| Crystal | Symmetry | Case | Method | Remark | Result |
|---|---|---|---|---|---|
| WSi2N4/WSi2N4 bilayer at 0° twist in AbBcBbA BcCaCcB registry | - | sites lettered from the bottom, anions in capitals, in an applied vertical field D/ε0, positive upward, atoms held fixed, steps are vacuum above minus below, without the applied field's own drop | r2SCAN+rVV10 | not checked against measurements | potential step at an applied field of -2 V/nm -2928.8 mV; potential step at an applied field of -1 V/nm -1397.5 mV; potential step at an applied field of -0.4 V/nm -478.8 mV; potential step at an applied field of 0 V/nm 133.7 mV; potential step at an applied field of 0.4 V/nm 746.3 mV; potential step at an applied field of 1 V/nm 1665.1 mV |
| 2-atom Ru cluster on bare CoSi2(111), ending in a Si-Co-Si trilayer | - | - | r2SCAN+rVV10 | this method missed its lab check; reactions weren't searched for, so a lower one may exist | ΔE (surface-bond-breaking vs lowest-energy intact configuration) -2.36 eV |
| Rh | Fm-3m, No. 225 | (001) top surface, current in that plane and perpendicular to [110], single crystal with fully diffuse surfaces | r2SCAN + a Boltzmann size-effect model | not checked against measurements | ρ(295 K) of a square wire, w = h = 5 nm 9.97 uOhm cm; ρ(295 K) of a square wire, w = h = 10 nm 7.27 uOhm cm; ρ(295 K) of a square wire, w = h = 20 nm 5.87 uOhm cm |
| first intermediate in the aqueous cleavage of the Si-O bond of SiF3-OSiH3 (a cluster model of SiO2) by water (helped by HF) | - | 3 further explicit waters, etchant at 1 mol/L, associative path; at this point: adduct | B3LYP-D4/C-PCM | - | Si–O_LG distance (LG: leaving group) 1.661 angstrom |
| α-PbO2-structured TiO2 with 2 Sc replacing Ti and 1 vacant O site for every 12 formula units | - | lowest arrangement found, stress-free | LDA | the same calculation in r2SCAN+rVV10 missed its lab check; the rutile cell can't hold a distortion that may lower it; these methods wrongly put other TiO2 phases below rutile; the α-PbO2-type cell's phonons weren't tested | total energy with respect to the rutile phase -34.2 meV per formula unit |
| C54 TiSi2(001) / about 10 Å of melt-quenched TaN / C54 TiSi2(001) junction | - | the lowest in energy of 3 small samples, listed from the bottom up, close-packed rows parallel, with a the shortest axis and c the longest | RPBE | the same calculation in r2SCAN missed its lab check; a learned potential made the glass; the parted faces rebuild | relaxed work of separation at the weakest rigid cut 2.55 J/m² |
| short-circuited VN(111)/Pca2_1-Hf0.5Zr0.5O2(001)/VN(111) heterostructure with each electrode terminated by its N plane | - | 8 cation planes thick, ordered alloy, rock-salt VN strained to fit the film, abrupt single-domain model, polarization counted from cubic fluorite | PBEsol with a finer k-mesh on r2SCAN+rVV10 geometries | the same calculation in r2SCAN+rVV10 missed its lab check; an electrode reconstructed; sensitive to spin; includes any change in the interface's bonding | switching-induced shift of the electron injection barrier (P away from minus toward the electrode) -0.96 eV |
| gas-phase dissociation GaEt2 → GaEt + C2H5 | - | - | CCSD(T)//ωB97X-D3(BJ) | not checked against measurements | D_0 1.23 eV |